Ti3TaIn2C2 (P3m1), W substituting for Ta, 1 in 4 by r2SCAN meta-GGA => mean density of states in a window of roughly ±0.4 eV centred on E_F 0.336 states/eV per atom
Ti4PdS8 (C2/m), neutral native Pd interstitial, 26-atom simulation cell by rev-vdW-DF2 => mean density of states in a window of roughly ±0.4 eV centred on E_F 0.406 states/eV per atom
PtAu2Zn (P4/mmm), neutral vacant Zn site, 32-atom simulation cell by HSE06 hybrid DFT => mean density of states in a window of roughly ±0.4 eV centred on E_F 0.163 states/eV per atom
Sc2TiNbGe2 (P-4m2) by HSE06 hybrid DFT => mean density of states in a window of roughly ±0.4 eV centred on E_F 0.525 states/eV per atom
PdNiZn5 (P4/mmm) by r2SCAN+rVV10 => mean density of states in a window of roughly ±0.4 eV centred on E_F 0.331 states/eV per atom
CoNi2Sb (P4/mmm), neutral vacant Co site, 32-atom simulation cell by r2SCAN+rVV10 => mean density of states in a window of roughly ±0.4 eV centred on E_F 0.816 states/eV per atom
ZrNi4Ga (F-43m), neutral Ga-on-Zr antisite, 24-atom simulation cell by DFT (PBEsol) => mean density of states in a window of roughly ±0.4 eV centred on E_F 0.748 states/eV per atom
ZrIr7 (Fm-3m), neutral vacant Ir site (next to 10 Ir and 2 Zr), 32-atom simulation cell by vdW-DF-cx => mean density of states in a window of roughly ±0.4 eV centred on E_F 0.789 states/eV per atom
Hf3Te2 (I4/mmm), B incorporated on the Te sublattice, B doping level: 10% by HSE06 hybrid DFT => mean density of states in a window of roughly ±0.4 eV centred on E_F 0.368 states/eV per atom
WMo6 (I4/mmm), Nb incorporated on the Mo sublattice (site 3 of 3), Nb doping level: 16.7% by HSE06 hybrid DFT => mean density of states in a window of roughly ±0.4 eV centred on E_F 0.376 states/eV per atom
Ba4AgZn3 (Pmm2), neutral vacant Ag site, 32-atom simulation cell by DFT (PBEsol) (remark: doubtful: it relaxed to a cell whose proportions differ from the given one's by over 8%) => mean density of states in a window of roughly ±0.4 eV centred on E_F 0.980 states/eV per atom
Mn2Rh6B (Fm-3m) by r2SCAN meta-GGA => mean density of states in a window of roughly ±0.4 eV centred on E_F 0.966 states/eV per atom, spin polarisation of the electronic states near the Fermi level 29.55 %, maximum local spin moment 4.145 μB